Computed values

Crystal & Space group & Case & Theory & Result \\
\hline
Cu$_2$Ni$_5$Ru & P$\bar{6}$m2 & at 2.5 GPa & SOGGA & density of electronic states g(E) within roughly 0.2 eV on either side of the Fermi level 1.617 states/eV per atom; spin polarization near the Fermi level -62.64 %; highest spin magnetic moment among all atomic sites 0.637 Bohr magnetons \\
PbRbK$_3$P$_2$ & R3m & - & WC & density of electronic states g(E) within roughly 0.2 eV on either side of the Fermi level 1.030 states/eV per atom \\
TiTa & P4/nmm & biaxially strained by -1.5% in the (100) plane & SCAN & density of electronic states g(E) within roughly 0.2 eV on either side of the Fermi level 1.695 states/eV per atom; average electron speed at the Fermi level 3.482 10⁵ m/s; total energy per atom referenced to zero strain 4.753 meV atom⁻¹; ⟨σ$_∥$⟩ (tension positive) -2.364 GPa \\
Al$_3$Cu$_2$ & P$\bar{3}$m1 & biaxially strained by +1.6% in the (10$\bar{1}$0) plane, cell otherwise fixed & MN15-L & density of electronic states g(E) within roughly 0.2 eV on either side of the Fermi level 0.231 states/eV per atom \\